FeSeO [P21/c], at 15 GPa
functional: PBEsol+DMFT
largest instantaneous moment of a d shell: 1.323 μB